| crystal | space group | system | measured | theory | remark | result |
|---|---|---|---|---|---|---|
| ordered Hg₀.₂₅Cd₀.₇₅S₀.₇₅Se₀.₂₅ | P3m1 | neutral interstitial cadmium (Cdᵢ), 32-atom cell, from the pure elements | - | PBEsol | - | formation energy 0.88 eV |
| Bi2Br2ClI3 | - | sheet | - | PBE | - | mean distance to the nearest neighbour 2.922 Å; height between the outermost atoms 3.819 Å; lattice constant a 7.590 Å; lattice constant b 13.00 Å; mean distance from Br to its 2 nearest neighbours 2.918 Å; mean distance from Cl to its 2 nearest neighbours 2.779 Å |
| SrPd₂As₂ | I4/mmm | (100) facet, 4.4 Å film | - | PBE | - | density of states within about 0.2 eV of the Fermi level 0.451 states/eV per atom |
| C₂Si | P3m1 | (112̄0) facet, 8.8 Å film | - | PBE | - | surface energy 1.99 J/m² |
| CaF2-type cobalt disilicide | - | (111) facet, 15.5 Å film | - | PBE | - | mean distance to the nearest neighbour 2.307 Å; distance between the film's outermost nuclei 13.70 Å; shortest distance between two atoms 2.286 Å |
| TlGaSeTe | P3m1 | sheet, 1 layer | - | LDA | - | electron effective mass 0.13 electron masses |
| AgBi₂S₃Br | P2₁/m | (010) facet, 10.0 Å film | - | HSE06@PBE | - | electron affinity 3.93 eV |
| t-hafnium(IV) oxide | - | - | HfO2 (monoclinic, P21/c): formation enthalpy -3.9547 eV/atom (298 K) | revPBE | - | formation energy -3.33 eV per atom |
| Si2CN4 | Aea2 | (100) surface, 13.8 Å film | - | PBE | - | ionization energy 6.58 eV |
| cubic gallium mononitride | - | neutral interstitial nitrogen (Nᵢ), 32-atom cell | - | PBE+D3 | - | net spin moment of the cell 1 μB; largest spin moment on one atom 0.278 μB |
| TaNb₂P₃ | Cc | - | - | PET-OMAD-S (machine-learned potential) | - | bulk modulus 185 GPa |
| cobalt monoselenide (CoSe) | P6₃/mmc | (112̄0) facet, 8.9 Å film | - | PBEsol | - | surface energy 0.64 J/m² |
| GeAsSe | Pnna | - | - | PBEsol+D3(BJ) | doubtful: it includes the strain energy of another functional's geometry | formation energy -0.10 eV per atom |
| AgNiSn2 | P-3m1 | - | - | WC | - | density of states within about 0.2 eV of the Fermi level 0.451 states/eV per atom; mean Fermi velocity 7.462 10⁵ m/s |
| Mo | - | (111) film, about 13 Å thick, with Au for the outermost Mo | - | PW91 | - | density of states within about 0.2 eV of the Fermi level 0.707 states/eV per atom |
| CaMnCoP₂ | I4̄m2 | - | - | PBEsol | - | theoretical band gap 0.00 eV |
| Bi₃SbTe₆ | Pm | sheet, 1 layer | - | PBE+D3(BJ) | - | ionization energy 5.20 eV |
| BeGePAs | R3m | (11-20) surface, 9.5 Å film | - | PBE | - | surface energy 0.76 J/m² |
| rock-salt hafnium(III) nitride | Fm3̄m | (001) facet, 6.8 Å film | HfN (Fm-3m): work function 3.7 eV | revPBE | - | work function 2.26 eV |
| TiMoN | I4̄m2 | - | - | PBE | - | density of states within about 0.2 eV of the Fermi level 0.566 states/eV per atom |
| Ag₃Sn | Pmmn | (100) facet, 7.2 Å film | - | PBEsol | - | surface energy 0.80 J/m² |
| RbKSn₂O₃ | R3̄m | neutral oxygen vacancy (V_O), under +1% of biaxial strain in the (0001) plane (on the ordered crystal's own axes), 28-atom cell, from the pure elements | - | PBEsol | - | formation energy 4.08 eV |
| Sr3Ca3Au2ZnHg | Amm2 | - | - | PET-OMAD-S (machine-learned potential) | - | shear modulus (Hill average) 14.33 GPa; Young's modulus (Hill average) 37.35 GPa; highest zone-centre vibration of the computed cell 162.2 cm⁻¹; energy of mixing from Sr3Ca3Au2Hg2 and Sr3Ca3Au2Zn2 in the Amm2 structure 0.673 meV/atom; Poisson's ratio (Hill average) 0.303; longitudinal speed of sound in a polycrystal 2.959 km/s |
| platinum(IV) selenide (PtSe₂) | - | sheet | - | HSE03 | - | theoretical band gap 1.84 eV |
| ZnCdCr4S8 | F-43m | - | - | PBEsol | - | magnetic moment 0.86 μB per atom |
| HfZrTiN₃ | Imm2 | neutral nitrogen vacancy (V_N) (site 3 of 3), 30-atom cell | - | PBE | - | density of states within about 0.4 eV of the Fermi level 0.399 states/eV per atom |
| ordered CdI₁.₅Cl₀.₅ | R3̄m | sheet, 1 layer | - | r2SCAN+D3(BJ) | - | mean distance to the nearest neighbour 2.874 Å; height between the outermost atoms 3.541 Å; lattice constant a 8.298 Å |
| PtSn | - | (10-10) film, about 7 Å thick | - | PBEsol | - | density of states within about 0.2 eV of the Fermi level 0.470 states/eV per atom |
| NaH2OCl | Cmcm | - | - | PBE | - | highest zone-centre vibration of the computed cell 3417 cm⁻¹ |
| ReCrO₆ | - | sheet | - | PBE | - | theoretical band gap 0.00 eV |
| ilmenite-type lithium metaniobate | - | (0001) facet, 9.4 Å film | - | PBEsol | - | mean distance to the nearest neighbour 1.915 Å; distance between the film's outermost nuclei 7.728 Å; shortest distance between two atoms 1.881 Å |
| TaVN₂ | Cm | - | - | PBE | - | formation energy -1.07 eV per atom |